Q: What does transition-state theory on rev-vdW-DF2//r²SCAN+rVV10 give for the etch step (*Si)SiF3 → *SiF + SiF2(g) (SiF2 leaving; once the site has reacted with 2 F2) on Si(111) with one F bonded to every outermost Si atom (cell area 1.15 nm²) (remark: r2SCAN+rVV10 missed its lab check on barriers; an adsorbed atom starts beneath the surface; the products lie above the transition state; the saddle may be that of another motion)?
A: The log10(k/s⁻¹) for barrier crossing at 25 °C is -14.8, the log10(k/s⁻¹) for barrier crossing at 250 °C is -2.7 and the log10(k/s⁻¹) for barrier crossing at 600 °C is 3.8.

Task: estimate the transition-state theory on ωB97M-V//r²SCAN+rVV10 result for the reaction O-H* + O-InMe2* → (O)2InMe* + CH4 (later ligand exchange; following O-H* + InMe3 → O-InMe2* + CH4; the grafted In is bonded to one O of the surface) on OH-covered a-SiO2 with 4.1 OH nm⁻² (surface supercell of 1.45 nm²) (remark: r2SCAN+rVV10 missed its lab check on barriers; one patch of a glass that a learned potential made).
Answer: log10(k/s⁻¹) at 100 °C -1.6, log10(k/s⁻¹) at 200 °C 1.4, log10(k/s⁻¹) at 300 °C 3.3 and log10(k/s⁻¹) at 400 °C 4.7

Task: estimate the transition-state theory on RPBE//r²SCAN+rVV10 result for the reaction H* + Cl* → HCl(g) (recombinative desorption) at neighbouring atoms of two dimers in one row (Ge-H and Sn-Cl) on otherwise unpassivated Ge(001)-(2×1) (surface supercell of 2.56 nm²) (remark: r2SCAN+rVV10 missed its lab check on barriers; the products lie above the transition state; the saddle may be that of another motion).
Answer: log10(k/s⁻¹) at 300 °C 4.3, log10(k/s⁻¹) at 400 °C 5.8 and log10(k/s⁻¹) at 500 °C 6.9

Q: What does transition-state theory on r²SCAN+rVV10 give for the reaction HfCl4 → HfCl3* + Cl* (dissociative adsorption) on clean rhodium (111) surface (surface supercell of 0.99 nm²) (remark: this method missed its lab check on barriers; r2SCAN+rVV10's magnetism here may be an artefact)?
A: The common logarithm of the rate constant in s⁻¹ for the adsorbed reactant to cross the barrier at 100 °C is 10.5, the common logarithm of the rate constant in s⁻¹ for the adsorbed reactant to cross the barrier at 200 °C is 10.9, the common logarithm of the rate constant in s⁻¹ for the adsorbed reactant to cross the barrier at 300 °C is 11.2 and the common logarithm of the rate constant in s⁻¹ for the adsorbed reactant to cross the barrier at 400 °C is 11.4.

Task: estimate the transition-state theory on ωB97M-V//r²SCAN+rVV10 result for the reaction SiHCl3(g) → SiHCl2* + Cl* (dissociative adsorption) at the two atoms of one dimer (bare Ge and bare Ge) on 2×1-reconstructed Si(001), otherwise H-terminated (surface supercell of 2.36 nm²) (remark: r2SCAN+rVV10 missed its lab check on barriers).
Answer: common logarithm of the rate constant in s⁻¹ for the adsorbed reactant to cross the barrier at 800 °C 9.6 and common logarithm of the rate constant in s⁻¹ for the adsorbed reactant to cross the barrier at 1000 °C 9.9

Q: What does transition-state theory on rev-vdW-DF2//r²SCAN+rVV10 give for the etch step (*N)2(*NH)SiF + HF(g) + HF(g) → (*N)2SiF2···*NH2 + HF(g) (HF adding across the Si-N back bond (to *NH), with a second HF as the proton's relay) on β-Si3N4(0001) with 6.0 OH and 6.0 NH per nm² (1.50 nm² cell) (remark: r2SCAN+rVV10 missed its lab check on barriers; a higher saddle may lie on the way; the products lie above the transition state; the surface is metastable, as it has a lower form)?
A: The log10 of the rate constant in s⁻¹ for passage from the adsorbed state through the TS at 25 °C is -0.8, the log10 of the rate constant in s⁻¹ for passage from the adsorbed state through the TS at 250 °C is 4.4 and the log10 of the rate constant in s⁻¹ for passage from the adsorbed state through the TS at 600 °C is 7.1.

Task: estimate the transition-state theory on rev-vdW-DF2//r²SCAN+rVV10 result for the etch step *AlF3 + *O + HF(g) + H2O(g) → *AlF3-F + *O-H + H2O(g) (HF splitting its H-F bond over AlF3 and O, with H2O as the proton's relay) on fluorinated α-Al2O3(0001), with 15.3 bridging F per nm² (in-plane cell area of 1.37 nm²) (remark: not checked against measurements; a lower path may exist; a surface atom is also pulled from its site).
Answer: log10 of the rate constant in s⁻¹ for passage from the adsorbed state through the TS at 25 °C -41.5, log10 of the rate constant in s⁻¹ for passage from the adsorbed state through the TS at 250 °C -19.3 and log10 of the rate constant in s⁻¹ for passage from the adsorbed state through the TS at 600 °C -7.6

Task: estimate the transition-state theory on HSE06-D3(BJ)//r²SCAN+rVV10 result for the reaction SiH3* → SiH2* + H* (decomposition of an adsorbed fragment; the group's H moves to a surface Si atom that is two bonds from its site) at two neighbouring atoms of a step's edge (Si-SiH3 and bare Si) on stepped 4H-SiC(000-1) surface with bilayer steps, H-terminated except at the reaction site (surface supercell of 2.62 nm²) (remark: r2SCAN+rVV10 missed its lab check on barriers).
Answer: log10(k/s⁻¹) at 1100 °C 11.2, log10(k/s⁻¹) at 1350 °C 11.5 and log10(k/s⁻¹) at 1600 °C 11.7